Compound	System	Method	Remark	Result
SiOCH model surface of methylated a-SiO₂ (2.8 Si-CH₃/nm², 1.4 OH/nm²)	reaction O-H* + PCl3 → O-PCl2* + HCl, 1.45 nm² cell, gas at 10 Pa	transition-state theory on optB88-vdW//r2SCAN+rVV10	r2SCAN+rVV10 missed its lab check on sticking probabilities; one patch of a glass that a learned potential made; the slab may have a lower form	Ea(from adsorbed state, 250 °C) in the Arrhenius rate law 1.37 eV; lg(k/s⁻¹) for the reaction starting from the adsorbed state, 250 °C -1.5; log10 of the reverse rate constant in s⁻¹ at 250 °C -2.5; log10 of the reaction probability at 250 °C -11.9
amorphous-phase InGaZnO₄	O atom (bonded to 2 In, 1 Ga and 1 Zn; 3.75 Å from the defect) at an O vacancy (charge +2; the missing O was bonded to 3 In and 1 Ga; nearest metals Ga at 2.2 Å, In at 2.2 Å, In at 2.3 Å, In at 2.6 Å and Ga at 3.4 Å)	r²SCAN	not checked against measurements; a learned potential made the glass; without the cell's charged background, about 0.2 eV higher per unit of positive charge; with the core hole its sign may differ	initial-state O 1s core-level shift (CLS) from the mean O binding energy in the defect-free film -0.35 eV; O 1s BE shift (initial state only, same atom, defective minus pristine) -0.30 eV